Calculated properties

According to r2SCAN, an O atom (bonded to 1 In and 3 Zn; 3.08 Å from the defect) at interstitial H (charge +1; as a hydroxyl; nearest metals Ga at 2.5 Å, In at 2.6 Å, In at 2.7 Å, In at 2.9 Å and Ga at 2.9 Å) in amorphous form of InGaZnO₄ (remark: not checked against measurements; a learned potential made the glass; includes a lasting rearrangement of the glass; without the cell's charged background, about 0.2 eV higher per unit of positive charge; with the core hole its sign may differ) has an initial-state contribution to the O 1s binding energy shift from the average over O atoms in the defect-free film of 0.16 eV and an O 1s binding energy shift in the initial-state approximation, relative to the same atom without the defect of 0.23 eV.